gaseous Ag(NMe2) / PBE0-D3(BJ) / permanent electric dipole moment: 2.73 D / E_HOMO: -5.14 eV / computed HOMO-LUMO separation: 2.78 eV / ZPVE: 210.8 kJ mol⁻¹ / S⦵(298 K): 322 J/(mol K) / harmonic wavenumber of the strongest infrared band: 2927 1/cm